When orthorhombic MnGe2Se4 (Pnma) is calculated with r2SCAN meta-GGA, the elastic shear modulus is 14 GPa and the E is 37 GPa.
When double perovskite Sr2MgWO6 (I4/m) is calculated with r2SCAN meta-GGA, the ε∞ (r2SCAN) is 4.05.
When hexagonal intermetallic YMgGa (P-62m) is calculated with r2SCAN meta-GGA, the calculated density is 4.50 g cm⁻³, the E_hull (compound itself excluded from the hull) is -50 meV per atom, the cohesive energy per atom is 3.47 eV per atom and the DOS at EF is 0.11 per eV per atom.
When trigonal Ca3N (calcium nitride) (P-3m1) is calculated with r2SCAN+rVV10, the total magnetic moment per atom is 0.00 μB per atom.
We ran r2SCAN meta-GGA on orthorhombic Sc2Ge3 (scandium germanide) (Immm) and found that its calculated density is 5.41 g cm⁻³, its E_hull (compound itself excluded from the hull) is 54 meV per atom, its cohesive energy per atom is 4.60 eV per atom and its DOS at EF is 0.45 per eV per atom.
We ran r2SCAN meta-GGA on cubic intermetallic Y4MgCu (F-43m) and found that its formation enthalpy is -0.11 eV per atom.
We ran Meep, on r2SCAN+U with the gap of HSE06 on NiSeO4·H2O (C2/c) and found that its WGP extinction ratio at λ = 193 nm is 10.2 dB and its transmittance of the wire-grid polarizer at 193 nm is 54 %.
When monoclinic Sc4TaN5 (scandium tantalum nitride) (C2/m) is calculated with r2SCAN meta-GGA, the mean atomic volume is 11.1 Å^3/atom.